First-principles data

With CHGNet 0.3.0 (machine-learned potential), we obtain for La4PSbAs2 (Cmmm) (-0.75% equibiaxial strain in (001)) a strain energy Es of 0.607 meV per atom and an average in-plane stress (tensile positive) of -0.448 GPa. Calculations on La5As4Sb (R-3m) with MS0 yield a density of electronic states g(E) within roughly 0.2 eV on either side of the Fermi level of 0.097 states/eV per atom. Experimentally, unstrained Cu4Ti3 (tetragonal, I4/mmm) has a = 3.13, c = 19.94 Å. With PBEsol, we obtain for Cu4Ti3 (I4/mmm) (ε_[110] = +1.5%, uniaxial) a lattice parameter a of 3.121 Å, a cell length c of 19.44 Å, a D_calc of 6.975 g/cc, an average distance from each atom to its closest neighbor of 2.556 Å, a minimum distance from Ti to its nearest neighbors of 2.580 Å and a d_max from Ti to its first coordination shell of 3.121 Å. With v2-sregTM, we obtain for NbCr2TiO8 (C222) (under 1.5 GPa pressure) a total magnetic moment per atom of 0.42 Bohr magnetons per atom. Calculations on Cu4ZnCdSi2S4Se4 (P1) (-1% uniaxial strain along [010]) with LDA yield a calculated direct gap Eg,dir of 0.845 eV. With N12, we obtain for SrOs2O6 (P63/mcm) a formation enthalpy of -1.38 eV per atom. With HSE06, we obtain for In3PtPd2Ti3 (P-62m) a density of electronic states g(E) within roughly 0.2 eV on either side of the Fermi level of 0.266 states/eV per atom, a spin polarization near the Fermi level of 8.60 % and a maximum local spin moment of 0.726 Bohr magnetons. Calculations on MnTlF3 (Pm-3m) with PBEsol yield a CBM effective mass of 0.48 m_e.